DFT (r2SCAN) run on amorphous In-Ga-Zn oxide (In:Ga:Zn = 1:2:1), O atom (neighbours Ga at 1.85 Å (which has 3 O), Ga at 1.91 Å (4 O), Ga at 2.04 Å (5 O); 2.05 Å from the defect) at an O vacancy with one H 2.0 Å away (charge 0; as H on metal; the missing O was bonded to 2 Ga and 1 Zn; the metals nearest to the vacant site are Ga at 1.6 Å, Zn at 2.1 Å, Ga at 2.3 Å, Ga at 3.1 Å and Zn at 3.1 Å) (remark: a learned potential made the glass; this form is never the stable one in HSE06) finished: integrated s spin density within the atom's PAW sphere = 0.004 electrons, p-electron spin moment of the atom within its PAW sphere = 0.042 electrons
HSE06 on r2SCAN geometries run on low-density non-crystalline InGaZnO₄ (mass density 5.53 g/cm³), In atom (neighbours O at 2.08, 2.09, 2.11, 2.12 and 2.30 Å; nearest metal Zn at 3.08 Å; 4.62 Å from the defect) at an O vacancy holding one H (charge 0; as H on metal; the missing O was bonded to 1 In, 1 Ga and 1 Zn; nearest metals Ga at 1.7 Å, Zn at 2.2 Å, In at 2.3 Å, Ga at 2.8 Å and Ga at 3.3 Å) (remark: a learned potential made the glass; it may ionize in a larger cell; this form is never the stable one in HSE06) finished: integrated s spin density within the atom's PAW sphere = 0.006 electrons, p-electron spin moment of the atom within its PAW sphere = 0.001 electrons, d component of the site-projected spin magnetisation (PAW sphere) = 0.000 electrons